Computed values

Fr2MgSn (space group Cmcm) was studied in r²SCAN, where its mean net atomic charge of Fr from Bader analysis equals 0.63 e, its mean net atomic charge of Mg from Bader analysis equals 1.05 e and its mean net atomic charge of Sn from Bader analysis equals -2.32 e.
Within r²SCAN, SrCa3(CO3)4 (space group R32) is found to have a mean net atomic charge of Sr from Bader analysis of 1.70 e, a mean net atomic charge of Ca from Bader analysis of 1.67 e, a mean net atomic charge of C from Bader analysis of 2.38 e and a mean net atomic charge of O from Bader analysis of -1.35 e.
Sr3Te2S (space group P-3m1) was studied in r2SCAN+rVV10, where its mean net atomic charge of Sr from Bader analysis equals 1.49 e, its mean net atomic charge of Te from Bader analysis equals -1.47 e and its mean net atomic charge of S from Bader analysis equals -1.55 e.
Ce(H2PO2)3·H2O (space group P-1) was studied in r2SCAN+rVV10, where its mean net atomic charge of Ce from Bader analysis equals 2.33 e, its mean net atomic charge of H from Bader analysis equals -0.27 e, its mean net atomic charge of P from Bader analysis equals 3.44 e and its mean net atomic charge of O from Bader analysis equals -1.49 e.